[LAK on r2SCAN geometries] Ti-substituted R3m InGaZnO4 (In-site fraction 4%, dopant density 4.9×10²⁰ cm⁻³), periodically doped crystal, Ga and Zn segregated by layer, neutral dopants, cell held at the pristine r2SCAN size and shape, no spin-orbit interaction (remark: not checked against measurements): band centre of the second-lowest Ti d impurity band in the conduction band above the VBM = 5.05 eV, bottom of the second Ti d level from the bottom in the conduction band, referenced to the valence band maximum = 4.76 eV, top of the second-lowest Ti d-derived conduction-band level, measured from the valence band maximum = 5.40 eV, filling fraction of the second-lowest-lying Ti d state in the conduction band = 0.0 %, fraction of the second-lowest Ti d conduction-band state localized on Ti = 36 %